{"formula": "Al₅CuIr₄(110)", "sg": "#123", "case": "6.3 Å slab", "xc": "r2SCAN+SOC", "WF [eV]": 5.0}